Formula & Space group & Case & Functional & Remark & Result \\
\hline
Pt2Si3 & P63/mmc & tungsten dopant on a silicon site (4-fold site), 1 of 18 replaced & HSE06 & - & mean density of states in a window of roughly ±0.4 eV centred on E_F 0.249 states/eV per atom \\
tetragonal ZnV2O4 & - & arsenic dopant on a zinc site, 1 of 4 replaced & PBEsol & not the ground state & mean density of states in a window of roughly ±0.4 eV centred on E_F 0.587 states/eV per atom; spin polarisation near the Fermi level 62.62 %; net spin magnetization integrated over the cell 16.28 Bohr magnetons; maximum spin magnetic moment on a single atom 1.672 Bohr magnetons \\
TaW3SSe7 & Cm & neutral selenium monovacancy (site 6 of 7), cell size N_atoms = 24 & r2SCAN & doubtful: the cells may differ in a second way, such as a distortion that only some of them made, so their differences needn't come from the stated change & mean density of states in a window of roughly ±0.4 eV centred on E_F 0.248 states/eV per atom \\
TaW3Se6Te2 & P-6m2 & neutral tellurium monovacancy, cell size N_atoms = 36 & LDA & - & mean density of states in a window of roughly ±0.4 eV centred on E_F 0.230 states/eV per atom \\
IrAgCu6 & P4/mmm & neutral silver monovacancy, cell size N_atoms = 32 & PBEsol & - & mean density of states in a window of roughly ±0.4 eV centred on E_F 0.661 states/eV per atom \\
AgSn5Sb4 & Fmmm & In substituting for Sn (next to 1 Ag and 5 Sb), 1 in 15 & r2SCAN & - & mean density of states in a window of roughly ±0.4 eV centred on E_F 0.451 states/eV per atom \\
Hf4MoPd & P4/mmm & tantalum dopant on a hafnium site (next to 9 Hf, 1 Mo and 4 Pd), 1 of 16 replaced & PBEsol & - & mean density of states in a window of roughly ±0.4 eV centred on E_F 1.091 states/eV per atom \\
Ba6Pt2Au & P-31m & - & SG4 & - & mean density of states in a window of roughly ±0.4 eV centred on E_F 0.671 states/eV per atom \\
Mn4Ir2Rh4Pt2AlGa3 & Fmm2 & - & N12 & - & mean density of states in a window of roughly ±0.4 eV centred on E_F 0.398 states/eV per atom; spin polarisation near the Fermi level 26.78 %; maximum spin magnetic moment on a single atom 3.515 Bohr magnetons \\
rock-salt scandium mononitride & Fm-3m & - & LDA (VWN) & - & mean density of states in a window of roughly ±0.4 eV centred on E_F 0.044 states/eV per atom \\
Ca4MgAg5 & P4/mmm & - & r2SCAN & - & mean density of states in a window of roughly ±0.4 eV centred on E_F 0.538 states/eV per atom \\
TlAuSe & C2/m & Cl substituting for Se, 1 in 12 & PBEsol & doubtful: the average over energy may be far from the value at the Fermi level itself, and can even change the other way & mean density of states in a window of roughly ±0.4 eV centred on E_F 0.113 states/eV per atom \\
Cu9GaAl2 & P4/mmm & cadmium dopant on an aluminum site, 1 of 8 replaced & r2SCAN & - & mean density of states in a window of roughly ±0.4 eV centred on E_F 0.277 states/eV per atom \\
InAu7Ge2 & I4/mmm & Ni substituting for Au (4-fold site), 14.3% Ni & HSE06 & - & mean density of states in a window of roughly ±0.4 eV centred on E_F 0.299 states/eV per atom \\
Rh3Pt13 & Amm2 & neutral platinum monovacancy (site 2 of 7), cell size N_atoms = 32 & PBEsol & - & mean density of states in a window of roughly ±0.4 eV centred on E_F 1.538 states/eV per atom \\
V4W3 & I4/mmm & neutral tungsten monovacancy (14-fold site), cell size N_atoms = 35 & HISS & - & mean density of states in a window of roughly ±0.4 eV centred on E_F 0.831 states/eV per atom \\
Ag3GeS4 & Pmn21 & neutral germanium monovacancy, cell size N_atoms = 32 & r²SCAN+D3(BJ)-ATM & - & mean density of states in a window of roughly ±0.4 eV centred on E_F 0.459 states/eV per atom \\
Ba2Pd3In & R-3m & neutral interstitial nitrogen atom, cell size N_atoms = 24 & PBEsol & - & mean density of states in a window of roughly ±0.4 eV centred on E_F 0.503 states/eV per atom \\
TiTa2Ru6Al3 & P-3m1 & W substituting for Ta, 12.5% W & PBEsol & - & mean density of states in a window of roughly ±0.4 eV centred on E_F 0.438 states/eV per atom \\
Mg6AuBi2 & P-62m & - & LDA & - & mean density of states in a window of roughly ±0.4 eV centred on E_F 0.267 states/eV per atom \\
C15 TiCo2 & Fd-3m & - & TM & - & mean density of states in a window of roughly ±0.4 eV centred on E_F 1.391 states/eV per atom \\
Ti9In3O2 & P-3m1 & - & optB86b-vdW+U & - & mean density of states in a window of roughly ±0.4 eV centred on E_F 0.920 states/eV per atom \\
Y4CNS2 & P-3m1 & neutral S-on-N antisite, 32-atom cell & r2SCAN & - & mean density of states in a window of roughly ±0.4 eV centred on E_F 0.225 states/eV per atom \\
FeAl6 & Cmcm & silicon dopant on an aluminum site (site 1 of 3), 1 of 24 replaced & r2SCAN & - & mean density of states in a window of roughly ±0.4 eV centred on E_F 0.304 states/eV per atom \\